Simulation summary

BC8 Sn | PBEsol | D(E) averaged from about 0.2 eV below to about 0.2 eV above E_F 0.282 states/eV per atom
TiSiO4 in Cmmm, biaxially strained by +1.6% in the (001) plane, cell otherwise fixed | TASK | computed bandgap 1.92 eV
Ti2MnFe in P4/mmm, +2.25% (001) biaxial strain | r²SCAN (remark: doubtful) | D(E) averaged from about 0.2 eV below to about 0.2 eV above E_F 0.726 states/eV per atom | ⟨v_F⟩ 3.622 10⁵ m/s | spin polarization around the Fermi energy -53.89 % | largest atomic spin magnetic moment 1.785 μ_B
MgCdZnO3 in P3m1, +1% biaxial strain in the (11-20) plane | PBEsol | lowest optical phonon frequency at Γ (imaginary shown as negative) 98.05 cm⁻¹
ordered Hf0.5Zr0.5N in P4/mmm, biaxially strained by +3% in the (001) plane, cell otherwise fixed | PBEsol | D(E) averaged from about 0.2 eV below to about 0.2 eV above E_F 0.321 states/eV per atom | ⟨v_F⟩ 9.971 10⁵ m/s | strain energy per atom 42.97 meV atom⁻¹ | average of the two in-plane principal stresses (tension taken as positive) 17.93 GPa
CuAgAl2Se4 in I-4, +1% (001) biaxial strain | PBEsol | orientationally averaged effective hole mass (harmonic average) 0.344 m_e | strain energy per atom 0.896 meV atom⁻¹ | average of the two in-plane principal stresses (tension taken as positive) 0.646 GPa
MoSSe in P3m1, +3% (0001) biaxial strain | HSE06@PBE | computed smallest valence-to-conduction band gap at the same k-point 0.996 eV
Zn3S2Se in Imm2, -1% (010) biaxial strain | PBEsol | strain energy per atom 1.929 meV atom⁻¹ | average of the two in-plane principal stresses (tension taken as positive) -1.380 GPa